Compound, Symmetry, System, Method, Remark, "Activation energy for Ir-vacancy-mediated diffusion at equilibrium under Ir-rich conditions, referenced to the most stable site [eV]", "Activation energy for Ir-vacancy-mediated diffusion at equilibrium under Si-rich conditions, referenced to the most stable site [eV]"
iridium monosilicide, "Pnma, no. 62", "Re in solid solution, rich limits from the elemental reference phases or the onset of spontaneous vacancy formation, neglecting secondary compound phases", optB86b-vdW on r²SCAN geometries, the same calculation in r2SCAN missed its lab check, 4.31, 3.01